r²SCAN gives the (100) surface of Ti2TaNbC4 in I-4m2 a work function of 3.6 eV.